thermal ALD of Ru on Ru(0001) from Ru(cymene)(chd), then chd (doses: 10 Pa for 2 s then 100 Pa for 10 s, with 5 s purges, chd: 1,3-cyclohexadiene, cymene: p-cymene) was studied in a mean-field microkinetic model on r2SCAN+rVV10//rev-vdW-DF2 (worse than guessing on published processes) (remark: this model missed its lab check; the model has no sink for the precursor's carbon, so any that stays limits growth; self-limited growth, with solid C favoured), where its net Ru growth per cycle (100 °C) equals 0.44 atoms/nm². Within transition-state theory on HSE06-D3(BJ)//r2SCAN+rVV10, the ligand transfer F* + SOCl2 → Cl* + SOFCl, which hands Cl to a top Si atom (originally bonded to 3 O and 1 F) on α-cristobalite SiO2(101) with 4.9 F per nm² (1.63 nm² cell) (remark: r2SCAN+rVV10 missed its lab check on barriers) is found to have a log10 of the rate of crossing the barrier in s⁻¹ (from the gas at 1 Torr, per free site, 150 °C) of -25.7, a log10 of the rate of crossing the barrier in s⁻¹ (from the gas at 1 Torr, per free site, 250 °C) of -20.6, a log10 of the rate of crossing the barrier in s⁻¹ (from the gas at 1 Torr, per free site, 350 °C) of -17.1, a log10 of the rate constant of crossing the barrier in s⁻¹ (from the adsorbed state, 150 °C) of -18.2, a log10 of the rate constant of crossing the barrier in s⁻¹ (from the adsorbed state, 250 °C) of -12.4 and a log10 of the rate constant of crossing the barrier in s⁻¹ (from the adsorbed state, 350 °C) of -8.5. Within r2SCAN-D4//ωB97X-D3(BJ), the gas-phase dissociative electron attachment e⁻ + InH(NEt2) → InH + NEt2⁻ (remark: not checked against measurements) is found to have a thermochemical threshold energy at 0 K of 0.48 eV. Within harmonic transition-state theory on r2SCAN+rVV10//rev-vdW-DF2, the reaction cyclo[CCHCHCHCH]* → CHCHCHCCH* on Cu(111) (remark: the same calculation in rev-vdW-DF2 missed its lab check on barriers) is found to have a log10 of the forward rate constant in s⁻¹ (200 °C) of -4.3, a log10 of the forward rate constant in s⁻¹ (300 °C) of -1.3, a log10 of the forward rate constant in s⁻¹ (400 °C) of 0.9 and a log10 of the backward rate constant in s⁻¹ (300 °C) of 3.7. A H_i-B_Mg pair in periclase (MgO) (charge 0, C3v symmetry, local vibrational mode: the 4th highest of 4, 2-fold degenerate) was studied in r2SCAN (remark: its lab check passed, but had no case like this), where its isotope shift of the harmonic wavenumber (¹⁰B in place of ¹¹B at the defect's B) equals 20.6 cm-1. Hf on In's site next to a vacancy of Ga in InGaZnO4 [P2/m] (Ga and Zn ordered in rows, charge -1, spin 1/2, on the In site with 6 O at a mean 2.19 Å, about C1 symmetry, nucleus: Hf with 7 O at 1.97 to 2.41 Å, part of the defect, 4.5 Å from the atom with the most spin) was studied in r2SCAN on HSE06 geometries, where its net spin on the atom (in its Voronoi cell) equals 0.000 electrons. A surface Si atom (bonded to 3 Co and 3 Si, and to In of the adsorbate; level with the adsorbate-free surface's top heavy atom) beside intact adsorbed InCl3 on bare CoSi2(111), ending in a Si-Co-Si trilayer (coverage 0.91 per nm²) was studied in r2SCAN ΔSCF on r2SCAN+rVV10 geometries (remark: its lab check passed, but had no case like this; at best metastable, as a reacted form is lower), where its core-level Si 2p3/2 binding energy (from the Fermi level, calibrated to one measured line) equals 98.77 eV, its core-level Si 2p3/2 binding-energy shift (relative to the substrate's own line) equals -0.62 eV, its initial-state part of the Si 2p3/2 shift (relative to the substrate's own line) equals -0.38 eV and its final-state (screening) part of the Si 2p3/2 shift (relative to the substrate's own line) equals -0.24 eV. gaseous GaH2(NiPr2) (name: (diisopropylamido)dihydridogallium) was studied in r2SCAN-D4//ωB97X-D3(BJ) (remark: not checked against measurements; the ion is at best metastable), where its adiabatic electron affinity equals 0.12 eV and its anion vertical detachment energy equals 0.80 eV. A V_N-C_N pair in beta-Si3N4 (in its lowest form at each charge) was studied in HSE06 (remark: not checked against measurements), where its relaxation volume (charge -1, Fermi level at the valence band top) equals 0.6 Å³ and its relaxation volume (charge -1, Fermi level at the conduction band bottom) equals -1.6 Å³. Within HSE06 (partly with r2SCAN force constants) + T-matrix and Boltzmann transport, Ta_i in cubic BAs (charge +1, no free-carrier scattering, 1e20 defects/cm³) (remark: the same calculation in r2SCAN missed its lab check on dopants that give free carriers; from a small supercell, whose images affect the defect strongly) is found to have a mean phonon-defect scattering rate (1.5 THz) of 10 ns⁻¹, a mean phonon-defect scattering rate (2 THz) of 70 ns⁻¹, a mean phonon-defect scattering rate (3 THz) of 270 ns⁻¹, a mean phonon-defect scattering rate (4 THz) of 190 ns⁻¹, a mean phonon-defect scattering rate (6 THz) of 140 ns⁻¹ and a mean phonon-defect scattering rate (8 THz) of 130 ns⁻¹. Within r2SCAN+rVV10, a gain peak (mostly the symmetric Si-H stretch of SiH3 bonded to Si) in the infrared difference spectrum (after less before, reacting groups only, field normal to the surface, 20 cm-1 line width) of the step Si2H6(g) → SiH3* + SiH3* (at the two atoms of one dimer (bare Si and bare Si)) on otherwise hydrogen-passivated Si0.5Ge0.5(001)-2×1 surface (2.5 nm² cell) (remark: the product may have lower forms) is found to have a harmonic wavenumber of 2197 cm-1. Within ωB97M-V//ωB97X-D3(BJ), gaseous InH(SMe) (name: hydrido(methanethiolato)indium) (remark: not checked against measurements) is found to have an adiabatic electron affinity of 1.93 eV. Within r2SCAN, wurtzite-type AlN doped with zinc on 2.08% of the cation sites and oxygen on 2.08% of the anion sites (stress-free, one quasi-random Al47ZnN47O cell, single domain) (remark: not checked against measurements) is found to have an elastic constant C11 of 400 GPa, an elastic constant C12 of 136 GPa, an elastic constant C13 of 105 GPa, an elastic constant C33 of 380 GPa and an elastic constant C44 of 121 GPa. Within PBEsol + Boltzmann transport with a constant mean free path, IrCuAl2 [Cmme] (r2SCAN structure, axes a < c < b) (remark: not checked against measurements) is found to have a transverse orbital magnetoresistance Δρ/ρ (averaged over three axes, with field times mean free path at 100 T nm) of 0.94 %, a transverse orbital magnetoresistance Δρ/ρ (averaged over three axes, with field times mean free path at 1000 T nm) of 45 %, a longitudinal orbital magnetoresistance Δρ/ρ (averaged over three axes, with field times mean free path at 100 T nm) of 0.42 % and a longitudinal orbital magnetoresistance Δρ/ρ (averaged over three axes, with field times mean free path at 1000 T nm) of 11 %. the Σ53 (720)[001] symmetric tilt grain boundary in fcc Ir was studied in PBEsol + SOC + Landauer transport (remark: the same calculation in r2SCAN missed its lab check), where its specific resistance equals 0.831 fΩ m², its mean electron reflection probability equals 61.7 % and its Landauer conductance per area equals 0.7424 ×10¹⁵ S/m². Within rev-vdW-DF2, surface-bound CH3NH on (210)-oriented HfSi (silicon termination, axial lengths b < c < a) is found to have a shortest bond from adsorbate N to surface Si of 1.90 Å, a shortest bond from adsorbate N to surface Hf of 2.28 Å, a C-H bond length within the adsorbate of 1.10 Å, a C-N bond length within the adsorbate of 1.48 Å and a N-H bond length within the adsorbate of 1.03 Å. Within r2SCAN, an O atom (bonded to 3 Ga; 2.75 Å from the defect) at an O vacancy (charge 0; the missing O was bonded to 1 In and 2 Ga; nearest metals In at 1.4 Å, Ga at 2.0 Å, Ga at 2.5 Å, Zn at 3.5 Å and Ga at 3.5 Å) in amorphous In-Ga-Zn-O (In:Ga:Zn = 2:3:1) (remark: not checked against measurements; a learned potential made the glass; with the core hole its sign may differ) is found to have an initial-state O 1s binding-energy shift (relative to its element's mean in the defect-free film) of -0.41 eV and an initial-state O 1s binding-energy shift (relative to the same atom without the defect) of 0.31 eV. Within r2SCAN+rVV10, perovskite SrTiO3 with 1 Zr for Ti in 4 formula units ((001) film at +2% biaxial strain, space group P1, pseudocubic axes a ≤ b) (remark: not checked against measurements; for one orientation of the dopants; omits the quantum motion that keeps real SrTiO3 non-polar; includes local shifts around the defects) is found to have a mean polar displacement of Ti along a of 0.114 Å, a mean polar displacement of Ti along b of 0.115 Å and a mean polar displacement of Ti along c of 0.048 Å. gaseous Mo(NtBu)2H (name: bis(tert-butylimido)hydridomolybdenum) was studied in binary-encounter-Bethe (BEB) theory on Hartree-Fock orbitals with an ωB97M-V threshold (remark: not checked against measurements; Hartree-Fock's electronic state may differ from DFT's), where its total electron-impact ionization cross section at 50 eV equals 27.5 Å², its total electron-impact ionization cross section at 70 eV equals 29.4 Å², its total electron-impact ionization cross section at 100 eV equals 28.8 Å², its total electron-impact ionization cross section at 200 eV equals 23.0 Å², its total electron-impact ionization cross section at 500 eV equals 13.5 Å² and its total electron-impact ionization cross section at 1000 eV equals 8.22 Å². Within PBEsol, antipolar orthorhombic (Pbca) Hf0.5Zr0.5O2 co-doped with 12.5 cat.% Y and 12.5 cat.% Nb (stress-free, one quasi-random Hf12Zr12Y4Nb4O64 cell) (remark: not checked against measurements) is found to have an energy relative to the polar Pca21 phase of -10.5 meV per formula unit. rutile TiO2 with 1 Sn for Ti in 8 formula units ((110) film at +2% biaxial strain, space group Cm, the ideal rutile cell's axes a ≤ b) was studied in r2SCAN+rVV10 (remark: not checked against measurements; the cell is polar, so this may be a frozen ferroelectric's response; undoped rutile TiO2 comes out much too soft; includes local shifts around the defects), where its ionic polarization from formal charges equals 8.2 μC/cm². Within rev-vdW-DF2//r2SCAN+rVV10, ZnEt2 adsorbed on bare Cu2O(111) (coverage 0.81 per nm², intact) (remark: not checked against measurements; at best metastable, as a reacted form is lower in r2SCAN+rVV10) is found to have an adsorption energy (negative if bound) of -1.50 eV. Within B2GP-PLYP-D3(BJ)//ωB97X-D3(BJ), gaseous MoBr2(CO)3 (name: dibromotricarbonylmolybdenum) (remark: not checked against measurements) is found to have an anion vertical detachment energy of 3.98 eV. Within r2SCAN, B3-type AlN with Yb at 25% cation-site occupancy (stress-free, one quasi-random Al36Yb12N48 cell) (remark: not checked against measurements) is found to have an energy relative to the wurtzite phase of 110.2 meV per formula unit. Within r2SCAN+rVV10, an inhibitor layer of butylphosphonic acid (bound by BuPO3H2 → PC4H10O3* + H*) on bare TiSi2(001) in the C54 phase (1.57 nm² cell) (remark: this method missed its lab check on layers' densities and losses; sensitive to the site; the slab has a lower form) is found to have a reaction energy per added molecule (from 3.8 to 4.5 per nm²) of -1.37 eV. splitting of MoO(C2H5)F3* into co-products MoOF3* and C2H5* on the (110) face of molybdenum was studied in r2SCAN+rVV10//rev-vdW-DF2 (remark: the same calculation in rev-vdW-DF2 missed its lab check), where its activation barrier from the adsorbed reactant equals 0.52 eV. A Si atom (bonded to 2 O at 1.61 to 1.62 Å, 1 N at 1.83 Å and 1 Si at 2.33 Å; 2.3 Å from the defect's centre; 0.9 Å into the amorphous Si4O5N2 from the interface) at interstitial H (charge +1; 1.7 Å into the amorphous Si4O5N2 from the interface) in a stack of Si4O5N2 layer on the (001) surface of silicon was studied in r2SCAN ΔSCF on HSE06 geometries (remark: atoms' shifts narrowly missed their lab check; one small model of the interface; the frozen core made Si's shifts 12% too large in test molecules), where its core-level Si 2p binding-energy shift (relative to the same atom without the defect) equals 1.16 eV. Within LC-ωPBE, a Si dangling bond (backed by three C) near the interface of SiO2 on 4H-SiC(1-100) (0.2 Å into the 4H-SiC from interface 1, total charge 0, reaction: Si• + H2 → Si-H + H) (remark: one path at one site in one model; the end was held apart, and is no minimum; a doubtful saddle; no saddle lies above both ends; the same calculation in HSE06 missed its lab check) is found to have a reverse barrier of 0.00 eV. Within r2SCAN+rVV10, a free-standing (101) film of 5 cation layers cut from non-polar orthorhombic (Pbcn) HfO2 (indexed on a 4.9 × 5.7 × 5.2 Å cell, bare) (remark: not checked against measurements; the k-mesh can miss a band edge) is found to have an electron affinity (from the bulk band edge, mean of both faces) of 1.36 eV. N vacancy close to the Al0.25Ga0.75N(0001)/Al2O3 interface (4.0 Å into the Al0.25Ga0.75N from interface 1, the Ga face, (0001), of Al0.25Ga0.75N against Al2O3, at a site bonded to 2 Al + 2 Ga) was studied in HSE06 (remark: one site in one model), where its net spin moment (charge state +3) equals 0.00 μB and its shortest distance across the vacancy, Al-Ga (charge state +3) equals 3.90 Å. The recoil ejection of SiH2 from the surface of Si(111), with one H on each top Si atom, then modified (added HCl: 1.7 per nm²) (kick along the outward normal to the group SiH2 as a whole, which has 2 Si-Si bonds to the surface and whose Si lies 0.93 Å below the highest atom, 1.15 nm² cell at 0 K) was studied in r2SCAN (remark: Bader's method divides the host's own bonds unreliably), where its Bader charge of the kicked Si (before the kick) equals 1.37 e and its mean Bader charge of the Si bonded to it (before the kick) equals 0.55 e. Within BEEF-vdW on rescaled rev-vdW-DF2 geometries, Si-terminated NiSi2(111) with one Ni atom 0.7 Å below the surface replaced by Cu (remark: the same calculation in rev-vdW-DF2 missed its lab check on pure metals) is found to have a substitution energy (Cu taken from solid Cu, Ni returned to ferromagnetic solid Ni) of 1.51 eV and a segregation energy (from the like site 3.8 Å deep, negative if this site is favored) of -0.36 eV.